Simulation summary

Crystal & Symmetry & Theory & Result \\
\hline
IrNb$_2$Pd$_2$ & Immm, #71 & r2SCAN meta-GGA & interband ε$_2$ averaged over 800–2500 nm 33 \\
Au$_6$CaMg$_2$ & Immm, #71 & r2SCAN meta-GGA & heat of formation -0.49 eV per atom \\
Cu$_2$EuSi$_2$ & I4/mmm, #139 & r2SCAN meta-GGA & DOS(E$_F$) 0.59 per eV per atom \\
Cs$_2$Sb$_2$Se$_5$ & P$\bar{1}$, #2 & r2SCAN+rVV10 & average QTAIM atomic volume of Cs 38.9 Å^3; average QTAIM atomic volume of Sb 29.2 Å^3; average QTAIM atomic volume of Se 35.1 Å^3 \\
Ag$_3$Ba$_3$Mg$_8$ & Immm, #71 & r2SCAN meta-GGA & 5d-projected local density of states at the Fermi level per eV per barium atom 0.92; 4d-projected local density of states at the Fermi level per eV per silver atom 0.023 \\
TaNbIr2 & P4/mmm & r2SCAN meta-GGA & N(E$_F$) with SOC 0.74 per eV per atom; cohesive energy with SOC 7.28 eV per atom \\
AsZn & P$\bar{1}$, #2 & r2SCAN meta-GGA & DOS(E$_F$) 0.042 per eV per atom \\
Zr6Pt16Al7 & Fm-3m & r2SCAN meta-GGA & C$_{11}$ 320 GPa; C$_{12}$ 140 GPa; C$_{44}$ 71.2 GPa \\